* TiCo2Be in Fm-3m, +2.25% biaxial strain in the (110) plane: PET-OMat-S (machine-learned potential) energy difference ΔE with respect to the unstrained lattice 11.16 meV atom⁻¹, half-trace of the in-plane stress tensor (compression negative) 6.941 GPa
* orthorhombic SiSe2 in Ibam, -0.75% biaxial strain in the (001) plane: rev-vdW-DF2 minimum optical phonon frequency ω$_{min}$ at the Γ point (imaginary modes negative) 57.43 1/cm